Computed values

Task: estimate the vdW-DF2 result for H₂ adsorbed on the bare (110) facet of Mo (molecularly adsorbed at 0.89 per nm²) (remark: at best metastable, as a reacted form is lower in r2SCAN+rVV10).
Answer: closest bonding distance of adsorbate H to surface Mo 2.04 Å

Task: estimate the LAK on r²SCAN geometries result for an O atom (bonded to 2 In and 2 Zn at 2.01 to 2.19 Å) in amorphous In-Ga-Zn-O (In:Ga:Zn = 3:1:2) (defect-free, melt-quenched sample 6) (remark: such values missed their lab check; a learned potential made the glass).
Answer: electric quadrupole coupling constant C_Q of the O-17 nucleus 2.38 MHz

Task: estimate the ωB97M-V/SMD//B3LYP-D4 with no outer waters result for [TiCl(OH)₄]⁻(aq) (singlet trigonal-bipyramidal complex).
Answer: highest occupied MO energy -9.763 eV, LUMO energy level (E_LUMO, potentially a diffuse state) 0.690 eV, ΔE_solv (continuum model) -249.0 kJ/mol and dipole moment about the center of mass 1.43 D

Task: estimate the LAK on r²SCAN geometries result for an O atom (bonded to 4 Zn at 1.95 to 2.07 Å) in amorphous GaZnO_x (Ga/Zn = 1/5) (defect-free, melt-quenched sample 1) (remark: such values missed their lab check; a learned potential made the glass).
Answer: electric quadrupole coupling constant C_Q of the O-17 nucleus -1.58 MHz

Task: estimate the r²SCAN with semicore states result for an O atom (bonded to 3 In and 1 Ga at 1.88 to 2.41 Å) in amorphous In-Ga-Zn oxide (In:Ga:Zn = 4:1:1) (defect-free, quenched sample 1) (remark: such values missed their lab check; a learned potential made the glass).
Answer: electric quadrupole coupling constant C_Q of the O-17 nucleus -3.36 MHz

Task: estimate the transition-state theory on HSE06-D3(BJ)//r²SCAN+rVV10 with a ωB97M-V cluster correction result for the etch step (*Si)2(*SiCl)SiCl + H2O(g) → (*Si)2(*SiCl)Si(OH) + HCl(g) (H2O replacing Cl) on Cl-Si(100) surface (2×1, 1 Cl on each dimer atom) (1.18 nm² surface cell) (remark: r2SCAN+rVV10 missed its lab check on barriers).
Answer: log10 of the forward rate per vacant site (s⁻¹) from the gas at a reactant partial pressure of 1 Torr and 25 °C -7.2, log10 of the forward rate per vacant site (s⁻¹) from the gas at a reactant partial pressure of 1 Torr and 250 °C -3.4, log10 of the forward rate per vacant site (s⁻¹) from the gas at a reactant partial pressure of 1 Torr and 600 °C -1.2, decadic logarithm of the barrier-crossing rate constant in s⁻¹ from the adsorbed state at 25 °C -1.7, decadic logarithm of the barrier-crossing rate constant in s⁻¹ from the adsorbed state at 250 °C 4.1 and decadic logarithm of the barrier-crossing rate constant in s⁻¹ from the adsorbed state at 600 °C 7.1

Task: estimate the rev-vdW-DF2 result for adsorbed CNH₂ on Ru(101̄1).
Answer: total net Bader charge summed over the adsorbate atoms -0.45 e, adsorption-induced work function change at a coverage of one adsorbate per 0.93 nm² -0.76 eV and largest harmonic frequency of the adsorbed species 3449 1/cm

Q: What does harmonic transition-state theory on r²SCAN+rVV10//rev-vdW-DF2 give for the reaction O3* → O2* + O* on Rh(111) precovered with 4.0 Cl per nm² (1.01 nm² cell) (remark: the same calculation in rev-vdW-DF2 missed its lab check on clean surfaces' barriers; an adsorbed state may be short-lived; it may split as it lands; a stray imaginary mode, so a lower structure may lie near; no saddle was found on the path; the slab's lower magnetic state isn't used)?
A: The log10 of the forward rate constant in s⁻¹ at 200 °C is 12.6, the log10 of the forward rate constant in s⁻¹ at 300 °C is 12.9 and the log10 of the forward rate constant in s⁻¹ at 400 °C is 13.0.

Task: estimate the r²SCAN+rVV10 result for tetragonal (P42/nmc) ZrO₂ with Ce on 6.25% of the cation sites, the dopants occupying adjacent cation planes in turn, normal to the b axis of the polar phase (fully relaxed Zr₃₀Ce₂O₆₄ supercell) (remark: this method missed its lab check).
Answer: orientationally averaged static dielectric constant, clamped cell 47.7, smallest eigenvalue of the static ε_r tensor at zero strain change 19.5, intermediate principal value of the clamped static dielectric tensor 61.0 and maximum principal value of the clamped static dielectric tensor (constant strain) 62.5

Task: estimate the r²SCAN+rVV10 result for an isolated Li atom on unsupported graphene with a 21.8° tilt GB made up of five- and seven-membered rings (at the site where it adsorbs) (remark: the spin state depends on the k-mesh).
Answer: Hirshfeld magnetic moment of Li 0.00 μ_B and total spin moment M_tot 0.54 μ_B

Q: What does ωB97M-V without VV10//ωB97X-D3(BJ) give for gaseous Pt(CO)2(PF3) (name: dicarbonyl(trifluorophosphine)platinum)?
A: The permanent electric dipole moment is 0.59 D.

Task: estimate the scalar-relativistic MP2 result for the Fe–Cd pair (neutral atoms, isolated) (state: lowest found, energy reference: free atoms) (remark: not checked against measurements).
Answer: pair interaction energy at an interatomic distance of 1.6 Å 12.04 eV, pair interaction energy at an interatomic distance of 1.8 Å 4.860 eV, pair interaction energy at an interatomic distance of 2 Å 1.753 eV, pair interaction energy at an interatomic distance of 2.2 Å 0.503 eV and pair interaction energy at an interatomic distance of 2.4 Å 0.100 eV

Q: What does r²SCAN+rVV10 give for the reaction AsH3(g) → AsH2* + H* (dissociative adsorption; AsH2 goes to the Ga atom and H to the P atom) at two bonded surface atoms (bare Ga and bare P) on clean GaP(110) (1.25 nm² cell) (remark: charges from the smooth valence density)?
A: The total Bader charge of the atoms that came from the gas (at the transition state) is -0.04 e and the total Bader charge of the atoms that came from the gas (with the products adsorbed) is -0.62 e.

Task: estimate the rev-vdW-DF2//r²SCAN+rVV10 result for the reaction [CHO2]* + Hf(NMe2)4 → NMe2* + [CHO2]Hf(NMe2)3* (Hf(NMe2)4 = tetrakis(dimethylamido)hafnium) at a full inhibitor layer of HCOOH (bound by HCOOH → CHO2* + ½ H2; 6.7 per nm²) on pristine Cu(111) (1.48 nm² supercell) (remark: not checked against measurements; other bonds change too).
Answer: reaction energy to the adsorbed products, relative to the separated reactants -1.47 eV

Task: estimate the r²SCAN+rVV10 result for a short-circuited Pt(111)/wurtzite Al₀.₆₇Sc₀.₃₃N(0001)/Pt(111) capacitor (8 cation planes thick, ordered alloy with zigzag chains of the rarer cation, fcc Pt strained to fit the film, abrupt single-domain model, with 2/3 N added for each outermost cation at its top interface, polarized toward the top interface, at the interface that the polarization points away from) (remark: not checked against measurements).
Answer: density of atomic contacts across the interface between film-side Al and electrode-side Pt 21.7 per nm², shortest distance from a film aluminum atom to an electrode platinum atom 3.03 Å and average Al–Pt contact length (Al in the film, Pt in the electrode) 3.05 Å

Q: What does r²SCAN+rVV10 in VASP give for TiCl₄ on hydroxylated rutile SnO₂(110) (4.7 terminal OH, 4.7 bridging OH per nm²) (molecularly adsorbed at 0.78 per nm²) (remark: not checked against measurements; depends on the slab's thickness)?
A: The adsorbate binding energy E_b (more negative = stronger binding) is -1.02 eV.

Q: What does PBE0-D3(BJ)//ωB97X-D3(BJ) give for the formation of the IrO₂H⁺/H⁻ ion pair in electron collisions with free IrO₂H₂ molecules (remark: not checked against measurements)?
A: The thermochemical threshold E_th(0 K) is 12.14 eV.

Q: What does ωB97M-V/C-PCM//B3LYP-D4 with no outer waters give for the aqueous equilibrium [In(H2O)6]³⁺ + SO4²⁻ ⇌ [In(SO4)(H2O)5]⁺ + H2O (ligand, in any protonation state: sulfate) (remark: the same calculation in ωB97M-V/SMD missed its lab check)?
A: The log K for binding at 25 °C is 26.8.

Q: What does r²SCAN+rVV10 give for a Hf atom (in Cl3Hf; bonded to 3 Cl, and to N and 2 O of the surface) of the adsorbed product of the step N-H* + HfCl4 → N-HfCl3* + HCl on aminated monoclinic HfO2(001), with 3.8 bridging NH2 and 3.8 bridging OH per nm² (coverage 0.95 per nm²) (remark: the surface is metastable, as it has a lower form; the product may have lower forms)?
A: The smallest bonded Hf–Cl distance is 2.35 Å, the distance from Hf to its farthest bonded Cl neighbor is 2.51 Å, the length of the Hf-N bond to the substrate is 2.06 Å, the shortest adsorbate–surface Hf–O distance is 2.10 Å, the max. Hf-O bond length (adsorbate-substrate) is 2.35 Å and the height above the topmost non-hydrogen atom of the adsorbate-free surface is 1.1 Å.

Q: What does B2GP-PLYP-D3(BJ)//ωB97X-D3(BJ) give for the gas-phase dissociative electron attachment e⁻ + RuOF3 → RuF3 + O⁻ (remark: not checked against measurements)?
A: The thermochemical threshold E_th(0 K) is 2.89 eV.

Q: What does ωB97X-D3(BJ) give for the gas-phase ligand exchange In(CH3)3 + Al(C2H5)3 → In(C2H5)(CH3)2 + Al(C2H5)2(CH3)?
A: The length of the new indium–carbon bond in the first reaction product is 2.16 Å, the In–C Mayer bond order in the first product (new bond) is 0.97, the Hirshfeld atomic charge of indium in product 1 is 0.59 e, the length of the newly formed Al–C bond in the second product is 1.96 Å, the Al-C Mayer BO (bond formed, product 2) is 1.08 and the q(Al) (Hirshfeld, second product) is 0.58 e.

Task: estimate the r²SCAN with semicore states result for an O atom (bonded to 3 Ga at 1.85 to 1.92 Å) in amorphous In-Ga-Zn oxide (In:Ga:Zn = 1:2:1) (defect-free, quenched sample 2) (remark: such values missed their lab check; a learned potential made the glass).
Answer: electric quadrupole coupling constant C_Q of the O-17 nucleus 4.12 MHz

Q: What does RPBE + harmonic transition-state theory on rescaled r²SCAN geometries and vibrations give for an additional C atom in a-Ta₄N₅ (average over structural realizations, tunnelling omitted) (remark: not checked against measurements; the glass itself settled at a site, which makes this unsure; for H in metallic glasses such barriers are mostly above the measured ones; a learned potential made the glass; may be off by several orders of magnitude)?
A: The log10 diffusivity (m²/s, 25 °C) is -59.0, the log10 diffusivity (m²/s, 100 °C) is -48.5 and the log10 diffusivity (m²/s, 400 °C) is -29.9.

Q: What does r²SCAN + T-matrix and Boltzmann transport give for a hydrogen-on-nitrogen substitution in zinc-blende BN (1×10²⁰ cm⁻³ defects in the -2 charge state, H displaced on relaxation into an interstitial–vacancy-like pair, without phonon–carrier scattering) (remark: this method missed its lab check on dopants that give free carriers)?
A: The average inverse relaxation time for phonon-defect scattering at 3 THz (mass term only) is 0.023 ns⁻¹, the average inverse relaxation time for phonon-defect scattering at 4 THz (mass term only) is 0.071 ns⁻¹, the average inverse relaxation time for phonon-defect scattering at 6 THz (mass term only) is 0.34 ns⁻¹, the average inverse relaxation time for phonon-defect scattering at 8 THz (mass term only) is 1.0 ns⁻¹, the average inverse relaxation time for phonon-defect scattering at 12 THz (mass term only) is 4.6 ns⁻¹ and the average inverse relaxation time for phonon-defect scattering at 16 THz (mass term only) is 16 ns⁻¹.

Task: estimate the PBEsol result for the open [112̄] step on the (111) surface of Al₃Sc (L12 structure, unreconstructed, one layer high, from the vicinal (243) surface with terraces 8.6 Å wide, lowest-energy edge termination in PBEsol at midway chemical potentials, whose least coordinated atom is Sc with 6 neighbours, with 0.33 more Sc atoms per period than the crystal and its terraces would have, for the Al atom with 6 neighbours within 3.46 Å).
Answer: outward relaxation perpendicular to the vicinal surface relative to the bulk-terminated position -0.16 Å and mean bond strain with respect to the bulk crystal -2.4 %

Task: estimate the HISS result for a chromium-on-silicon substitution in zinc-blende GeSi in F4̄3m, cubic (ordered-alloy cell, N↑ − N↓ equivalent to 2 μB with defect charge 0 and 3 μB with defect charge -1) (remark: may be a broken-symmetry spin state; such values missed their lab check).
Answer: full width at half maximum of the emission band at 0 K for electron capture at charge 0 0.09 eV and emission FWHM at 0 K for hole capture in charge state -1 0.10 eV

Q: What does r²SCAN+rVV10 give for HfO₂ (Pca2₁) doped with Ce at 6.25% of the cation sublattice ((001) film, +1% biaxial strain, one Hf₃₀Ce₂O₆₄ SQS)?
A: The calculated density is 10.142 g/cm^3 and the effective frequency of the polar phonons is 292 1/cm.

Task: estimate the optB88-vdW//rev-vdW-DF2 result for the reaction TiBr4(g) + 10/3 SiH3CH3(g) → TiSi2(s) + 4/3 SiBr3CH3(g) + 4 H2(g) + 2 CH4(g) (remark: this method missed its lab check, putting depositions too far uphill).
Answer: ΔE_el for the reaction -0.43 eV, reaction free energy ΔG(T = 200 °C, p_i = 1 bar for each gas) -1.71 eV, reaction free energy ΔG(T = 300 °C, p_i = 1 bar for each gas) -1.96 eV and reaction free energy ΔG(T = 400 °C, p_i = 1 bar for each gas) -2.22 eV

Task: estimate the r²SCAN+rVV10 result for a neutral O atom on C's site in 4H-SiC(0001) with an adlayer of H (0.98 nm² supercell) (remark: includes a rearrangement of the surface; its k-points omit Γ, so the gap may be too wide).
Answer: highest occupied level of the slab (with O in the sixth atomic layer, relative to vacuum) -4.07 eV and lowest unoccupied level of the slab (with O in the sixth atomic layer, relative to vacuum) -3.15 eV

Q: What does ωB97M-V without VV10//ωB97X-D3(BJ) give for gaseous TaMeCl3 (name: trichloro(methyl)tantalum)?
A: The permanent electric dipole moment is 1.21 D.

Task: estimate the LDA result for Pca2₁ ZrO₂ with 6.25% Gd on cation sites and 3.12% F on anion sites (zero external stress, single Zr₃₀Gd₂O₆₂F₂ SQS cell, concerted ferroelectric switching by O migration across the cation layers via Pbcm) (remark: the same calculation in r2SCAN+rVV10 missed its lab check; real films switch at far lower fields).
Answer: E_c (intrinsic, max. path slope, forward) 15.2 MV/cm and E_c (intrinsic, max. path slope, backward) 14.7 MV/cm

Q: What does harmonic transition-state theory on optB88-vdW//rev-vdW-DF2 give for the reaction Ta(NH2)F4* → TaF4* + NH2* on N-terminated ε-TaN(10-11) (remark: the same calculation in rev-vdW-DF2 missed its lab check on barriers; an earlier saddle may be higher)?
A: The log10 of the forward rate constant in s⁻¹ at 200 °C is 7.7, the log10 of the forward rate constant in s⁻¹ at 300 °C is 8.7, the log10 of the forward rate constant in s⁻¹ at 400 °C is 9.5 and the log10 of the backward rate constant in site⁻¹ s⁻¹ at 300 °C and unit coverages is 2.3.